Simulation summary

When orthorhombic Mg2SbAsO6 in Cmcm, No. 63 is calculated with MACE-MPA-0 (machine-learned potential), the bulk elastic modulus is 78 GPa. We ran PET-OMat-S (machine-learned potential) on FeCo2Pb in Fm-3m and found that its bulk elastic modulus is 136 GPa. We ran PET-MAD-S 1.6 (machine-learned potential) on LiSrSb in P4/nmm and found that its bulk elastic modulus is 35 GPa. When tetragonal Ta7Mo in P4/mmm, No. 123 is calculated with PET-OMat-S (machine-learned potential), the bulk elastic modulus is 190 GPa.